Simulation summary

1. C8H20AuF6N4P in C2/m: r²SCAN+rVV10 distance to the next valence band 0.25 eV
2. queitite (Pb4Zn2Si3O11(SO4)): r²SCAN distance to the next valence band 0.16 eV
3. Rb2Sn(OH)6 in R-3: r²SCAN distance to the next valence band 0.00 eV
4. Pb4O(PO4)2 in P21/c: r²SCAN distance to the next valence band 0.00 eV
5. Li3Ag3P2S8 in P1: r²SCAN distance to the next valence band 0.14 eV
6. Ba2CuO2I in P21/m: r²SCAN+rVV10 distance to the next valence band 0.00 eV
7. distrontium stannate in Pbam: r²SCAN distance to the next valence band 0.00 eV
8. Cs2CaCdAs2 in P-4m2: r²SCAN+rVV10 distance to the next valence band 0.00 eV
9. Sm4N2S3 in C2/m: r²SCAN distance to the next valence band 0.71 eV
10. strontium titanium trioxide in P4mm: r²SCAN distance to the next valence band 0.01 eV
11. Zr2O3 in Pnma: r²SCAN distance to the next valence band 0.06 eV
12. BaBiO(AsO4) in P-1: r²SCAN distance to the next valence band 0.21 eV
13. half-Heusler yttrium platinum antimonide: r²SCAN distance to the next valence band 0.00 eV
14. C24H22Cl2N4O6 in P-1: r²SCAN+rVV10 distance to the next valence band 0.71 eV
15. ordered Cd0.8Zn0.2S in R3m: r²SCAN distance to the next valence band 0.00 eV
16. Y2ScInS6 in R3: r²SCAN distance to the next valence band 0.00 eV
17. Na2USn2S6 in C2/m: r²SCAN+rVV10 distance to the next valence band 0.41 eV
18. ordered Cs0.5Rb0.5BeAs in Cm: r²SCAN+rVV10 distance to the next valence band 0.35 eV
19. CsBeUN3 in P21/m: r²SCAN distance to the next valence band 0.37 eV
20. calcium dicarbide in C2/m: r²SCAN distance to the next valence band 1.26 eV
21. RbVO2(SO4)·3H2O in P21: r²SCAN distance to the next valence band 0.00 eV
22. scheelite-type praseodymium orthoarsenate: r²SCAN distance to the next valence band 0.00 eV
23. Sr2V2O4(SeO3)3 in P21/c: r²SCAN distance to the next valence band 0.00 eV
24. Cs2ZnPdCl6 in I4/mmm: r²SCAN+rVV10 distance to the next valence band 0.32 eV
25. Ba8Sb5I in I-4: r²SCAN+rVV10 distance to the next valence band 0.00 eV
26. ThP4O12 in P-1: r²SCAN distance to the next valence band 0.00 eV
27. C12H15NO6 in P21: r²SCAN+rVV10 distance to the next valence band 0.00 eV
28. BaLa4Ti4O15 in P3c1: r²SCAN distance to the next valence band 0.00 eV
29. Cs2K5O2Br3 in I4/mmm: r²SCAN+rVV10 distance to the next valence band 0.00 eV
30. CsLiHgF4 in P21/m: r²SCAN distance to the next valence band 0.00 eV
31. Ca6PbO8 in Fm-3m: r²SCAN distance to the next valence band 0.00 eV
32. C18H24N2O10S2 in P-1: r²SCAN+rVV10 distance to the next valence band 0.51 eV